Formula; System; Theory; Remark; Result
outward diffusion of O at the Ti(0001) surface; 1.9 O atoms/nm², from its most stable site 2.15 to 4.3 Å deep to that up to 2.15 Å deep; rev-vdW-DF2; "this method missed its lab check; magnetic, but relaxed without spin; a lower route may have been missed"; "ZPE-uncorrected overall barrier 2.14 eV; change in the energy barrier on including zero-point energy -0.03 eV; pre-exp. factor (300 °C) 8.2e+12 s⁻¹"
bare β-Ga2O3(010); "etch step *Ga + *OH + HBr(g) → *Ga-Br + H2O(g) (HBr turning OH into H2O; once the site has reacted with 1 HBr), 1.37 nm² cell"; RPBE//r2SCAN+rVV10; "not checked against measurements; a barrierless path may exist; a higher saddle may lie on the way; includes a rearrangement after desorption; the barrier may be largely the molecule's release from another site; the surface is metastable, as it has a lower form"; overall reaction barrier, taken as the greatest climb from any state to a later one on the energy profile including desorption 0.64 eV
S migration toward the interior of CoAl at its Al/Co-terminated (110) facet; 1.5 sulfur atoms per square nanometre, from its most stable site on the surface to its most stable site 2.15 to 4.3 Å down; BEEF-vdW on rescaled rev-vdW-DF2 geometries; "not checked against measurements; the saddle leads to a state with a displaced host atom"; ZPE-uncorrected overall barrier 7.77 eV
(101)-oriented alpha-cristobalite SiO₂ with a silanol number of 4.9 OH/nm2 (all single silanols); "reaction Sn-O-H* + LaCp3 → Sn-O-La(C5H5)2* + CpH (next cycle's ligand exchange; following O-H* + SnCl4 → O-SnCl3* + HCl and then O-SnCl3* + H2O → O-SnCl2(OH)* + HCl and then O-SnCl2(OH)* + H2O → O-SnCl(OH)2* + HCl and then O-SnCl(OH)2* + H2O → O-Sn(OH)3* + HCl; the grafted Sn is bonded to one O and one OH of the surface), 1.63 nm² supercell"; HSE06-D3(BJ)//r2SCAN+rVV10; "r2SCAN+rVV10 missed its lab check on barriers; the path ends above the lowest product, and the step's own rise may be far lower; the starting surface has a lower form"; overall barrier for reaction and desorption, taken as the largest uphill energy difference from any earlier to any later state 1.33 eV